Computed values

HfTiS2Se2 (Pm) was studied in rev-vdW-DF2, where its cell volume per atom equals 22 A^3/atom.